Computed values

| Formula | Case | Functional | Remark | Segregation energy from a substitutional site in bulk NiSi2 (negative if bound) [eV] |
|---|---|---|---|---|
| C substituting for Si at the Σ11 (113)[1-10] symmetric tilt grain boundary in fluorite NiSi2 | substituting for Si 0.6 Å from the boundary plane, one solute atom per 0.72 nm² | r²SCAN | not checked against measurements; the solute relaxes over 1 Å off that site | -1.56 |